Boltzmann equation in r2SCAN gives tetragonal ZnAl2GeN4 [#121] an off-diagonal share of the lattice thermal conductivity at room temperature from r2SCAN Boltzmann transport of 0.23 %, a highest-to-lowest directional ratio of lattice thermal conductivity κl at room temperature obtained by solving the BTE with r2SCAN force constants of 1.11, a lowest directional κL at room temperature (r2SCAN, phonon BTE) of 73.65 W/(m K), a mean fractional phonon linewidth at room temperature from r²SCAN Boltzmann transport calculations of 0.43 % and an orientation-averaged phonon thermal conductivity at room temperature from r²SCAN Boltzmann transport calculations of 79.28 W/(m K).

Boltzmann equation in r2SCAN predicts that rhombohedral Na6TeO6 [#148] has an off-diagonal share of the lattice thermal conductivity at room temperature from r2SCAN Boltzmann transport of 9.47 %, a highest-to-lowest directional ratio of lattice thermal conductivity κl at room temperature obtained by solving the BTE with r2SCAN force constants of 1.63, a lowest directional κL at room temperature (r2SCAN, phonon BTE) of 2.80 W/(m K), a mean fractional phonon linewidth at room temperature from r²SCAN Boltzmann transport calculations of 2.62 %, an orientation-averaged phonon thermal conductivity at room temperature from r²SCAN Boltzmann transport calculations of 3.98 W/(m K) and a r²SCAN κl,avg at room temperature and grain size d = 20 nm of 2.3 W/(m K).

Boltzmann equation in r2SCAN predicts that tetragonal Cd5OS4 [#119] has an off-diagonal share of the lattice thermal conductivity at room temperature from r2SCAN Boltzmann transport of 2.04 %, a highest-to-lowest directional ratio of lattice thermal conductivity κl at room temperature obtained by solving the BTE with r2SCAN force constants of 1.54, a lattice thermal conductivity along the least conductive direction at room temperature (r2SCAN) of 4.33 W/(m K), a mean fractional phonon linewidth at room temperature from r²SCAN Boltzmann transport calculations of 1.27 % and an orientation-averaged phonon thermal conductivity at room temperature from r²SCAN Boltzmann transport calculations of 5.89 W/(m K).

Boltzmann equation in r2SCAN predicts that tetragonal CdZnS2 [#115] has an off-diagonal share of the lattice thermal conductivity at room temperature from r2SCAN Boltzmann transport of 0.43 %, a highest-to-lowest directional ratio of lattice thermal conductivity κl at room temperature obtained by solving the BTE with r2SCAN force constants of 1.09, a lattice thermal conductivity along the least conductive direction at room temperature (r2SCAN) of 13.3 W/(m K), a mean fractional phonon linewidth at room temperature from r²SCAN Boltzmann transport calculations of 1.11 % and an orientation-averaged phonon thermal conductivity at room temperature from r²SCAN Boltzmann transport calculations of 14.08 W/(m K).